* CaLiGa3 intermetallic in I-4m2, under uniaxial strain of -3% in the [100] direction: GGA-PBEsol average volume per atom 18.7 A^3/atom
* La2Co2NiPt intermetallic in Pmma, ordered Pmma structure with 0% unlike-atom pairs: GGA-PBEsol average volume per atom 19.3 A^3/atom